Simulation summary

| compound | space group | theory | shear modulus [GPa] | E [GPa] |
|---|---|---|---|---|
| K₁₀NaLa₉H₂O₁₈ | No. 12 | r²SCAN | 33 | 84 |
| Sc₃AsSe | No. 129 | r²SCAN | 55 | 135 |
| cesium oxalate | No. 55 | r²SCAN+rVV10 | 9 | 25 |
| La₃Ru₂Sn₃ | No. 12 | r²SCAN | 34 | 87 |
| ordered In₀.₂₅Al₀.₇₅Sb | No. 121 | r²SCAN | 30 | 75 |
| BaCN2 | I4/mcm | r²SCAN+rVV10 | 31 | 81 |
| GaSeI | No. 29 | r²SCAN+rVV10 | 11 | 27 |
| Li3SrAlO4 | P-1 | r²SCAN | 56 | 140 |